[PBEsol ΔSCF on r2SCAN+rVV10 geometries] bare monoclinic HfO2(001), surface O atom (bonded to H and 2 Hf; 0.1 Å above the adsorbate-free surface's top heavy atom) beside reacted EtSH (split into C2H5S (on Hf) and H (on O)), coverage 0.95 per nm² (remark: its lab check passed, but had no case like this; the surface is metastable, as it has a lower form; other products may be lower): O 1s core-electron binding energy (CEBE) from the adsorbate-free substrate's vacuum level on a scale anchored to one measured line = 537.71 eV, O 1s chemical shift referenced to the substrate's own O 1s line = 1.53 eV
[HSE06 ΔSCF on r2SCAN+rVV10 geometries] α-cristobalite SiO₂(101) with 4.9 Q³ silanols/nm², surface O atom (bonded to H and Si, and to Zr of the adsorbate; donating an H bond to O; level with the adsorbate-free surface's top heavy atom) beside the adsorbed product of the step O-SiMe3* + ZrCl4 → O-ZrCl3* + SiMe3Cl (earlier: SiMe3(NMe2) binds at O-H and loses NMe2 as HNMe2), coverage = 0.61/nm2 (remark: its lab check passed, but had no case like this; the product may have lower forms): O 1s core-electron binding energy (CEBE) from the adsorbate-free substrate's vacuum level on a scale anchored to one measured line = 539.29 eV, O 1s chemical shift referenced to the substrate's own O 1s line = 1.34 eV
[r2SCAN ΔSCF on r2SCAN+rVV10 geometries] bare α-Al2O3(0001), surface O atom (bonded to 3 Al, and to Si of the adsorbate; 0.1 Å below the adsorbate-free surface's top heavy atom; one of 3 alike) beside reacted SiH2 (split into Si (on O) and 2 × H (on Al)), coverage 0.73 per nm² (remark: its lab check passed, but had no case like this; other products may be lower): O 1s core-electron binding energy (CEBE) from the adsorbate-free substrate's vacuum level on a scale anchored to one measured line = 536.25 eV, O 1s chemical shift referenced to the substrate's own O 1s line = 0.91 eV, initial-state O 1s chemical shift referenced to the substrate signal = 0.90 eV, relaxation contribution to the O 1s chemical shift with respect to the substrate peak = 0.01 eV
[HSE06 ΔSCF on r2SCAN+rVV10 geometries] amorphous InGaZnO₄ with a surface OH density of 6.9 nm⁻², surface O atom (bonded to Ga and In, and to In of the adsorbate; 0.5 Å below the adsorbate-free surface's top heavy atom) beside the adsorbed product of the step O-H* + In(acac)3 → O-In(acac)2* + Hacac, coverage = 0.86/nm2 (remark: its lab check passed, but had no case like this; one small patch, and a learned potential made the glass; the surface is metastable, as it has a lower form; the product may have lower forms): O 1s core-electron binding energy (CEBE) from the adsorbate-free substrate's vacuum level on a scale anchored to one measured line = 534.74 eV, O 1s chemical shift referenced to the substrate's own O 1s line = 0.21 eV
[HSE06 ΔSCF on r2SCAN+rVV10 geometries] monoclinic ZrO₂(1̄11) hydroxylated to 4.5 bridged OH groups/nm², O atom (in CHO2; bonded to C, and to Zr of the surface; one of 2 alike) of reacted HCOOH (split into CHO2 (on Zr) and H (on O)), coverage = 0.75/nm2 (remark: its lab check passed, but had no case like this; other products may be lower): O 1s core-electron binding energy (CEBE) from the adsorbate-free substrate's vacuum level on a scale anchored to one measured line = 537.12 eV, O 1s chemical shift referenced to the substrate's own O 1s line = 2.49 eV
[r2SCAN ΔSCF on r2SCAN+rVV10 geometries] Mo(110), with half a layer of O in threefold hollows (2×1), O atom (bonded to H and S; donating an H bond to O) of intact adsorbed MeSO3H, coverage 0.89 per nm² (remark: its lab check passed, but had no case like this; at best metastable, as a reacted form is lower): E_B(O 1s) (E_F = 0, calibrated to one experimental line) = 533.24 eV
[PBEsol ΔSCF on r2SCAN+rVV10 geometries] TiN(111), with a full layer of O in the places of the next N, and H on one O in three, surface O atom (bonded to 3 Ti; accepting an H bond from N; 0.1 Å below the adsorbate-free surface's top heavy atom) beside reacted HNMe2 (turned into C2H8N (with H from the slab, with no bond to the surface)), coverage 1.08 per nm² (remark: its lab check passed, but had no case like this; an idealized termination; other products may be lower; the hole is probably overscreened in this small cell): E_B(O 1s) (E_F = 0, calibrated to one experimental line) = 530.46 eV